Calculated properties

## orthorhombic Sn3GeO8 (#71)
PET-OMAD-S+D3(BJ) (machine-learned potential) results
ΔE_mix vs. P42/mnm GeO2 and P42/mnm SnO2: 30.11 meV per atom